Simulation summary

Q: What does B3PW91 give for AlIn7N8 in P3m1, no. 156?
A: The theoretical widest gap near the Fermi level is 1.296 eV and the theoretical gap between filled and empty levels is 1.296 eV.

Task: estimate the GGA-PBEsol result for the neutral oxygen interstitial (O_i) in ZnTi4N2 in Cmcm, no. 63 (42-atom simulation cell, with respect to the elemental phases).
Answer: formation energy -3.06 eV

Task: estimate the MS1 result for selenium-site bromine (BrSe) (site 1 of 6) in a sheet of Mo4WS4Se6 (substitution level 1/12) (remark: doubtful).
Answer: work function 4.19 eV

Q: What does OFR2 give for strontium-site lanthanum (LaSr) in ZnSrF5 in C2/c, no. 15 (substitution level 1/4) (remark: doubtful: the average over energy may be far from the value at the Fermi level itself, and can even change the other way)?
A: The density of states within about 0.4 eV of the Fermi level is 0.552 states/eV per atom.

Task: estimate the GGA-PBEsol result for a neutral cobalt monovacancy (VCo) (site 2 of 2) in barium cobaltite (BaCoO3) in R-3m, no. 166 (30 atoms per supercell).
Answer: density of states within about 0.4 eV of the Fermi level 0.507 states/eV per atom, spin polarisation near the Fermi level -74.09 %, net spin moment of the cell 9 μB and largest spin moment on one atom 1.348 μB

Q: What does r2SCAN+rVV10 give for a neutral molybdenum monovacancy (VMo) (site 1 of 2) in Cr3Mo2Ta3N4 in P4mm, no. 99 (48-atom simulation cell, with respect to the elemental phases)?
A: The formation energy is 3.72 eV.

Task: estimate the r²SCAN result for NiPtCa2N in P4/mmm, no. 123.
Answer: density of states within about 0.4 eV of the Fermi level 0.361 states/eV per atom

Task: estimate the HSE result for a Sn4CoMn(100) slab in I422, no. 97 (12.9 Å thick film) (remark: doubtful: it includes the strain energy of another functional's geometry).
Answer: surface energy 0.72 J/m2

Task: estimate the GGA-PBEsol result for Fe4Co8SiGe3 in Pm-3m, no. 221.
Answer: magnetic moment 1.25 μB/atom

Q: What does r²SCAN give for barium-site cesium (CsBa) in Cu2BaO2 in I4_1/amd, no. 141 (substitution level 1/6)?
A: The net spin moment of the cell is 0.982 μB and the largest spin moment on one atom is 0.133 μB.

Q: What does MS-B86bl give for Al2Au3 in Pnma, no. 62 (remark: doubtful)?
A: The density of states within about 0.4 eV of the Fermi level is 0.220 states/eV per atom.

Q: What does HSE give for Lu2Ba2O5 in Ima2, no. 46?
A: The theoretical widest gap near the Fermi level is 3.885 eV and the theoretical gap between filled and empty levels is 3.885 eV.